{"formula": "TaS2", "case": "sheet", "xc": "GGA-PBE", "lowest optical phonon at the zone centre (negative if imaginary) [cm⁻¹]": 217.9}
{"formula": "hcp gold", "case": "-0.5% biaxial strain parallel to (11-20)", "xc": "EAM (force field)", "lowest optical phonon at the zone centre (negative if imaginary) [cm⁻¹]": 50.74}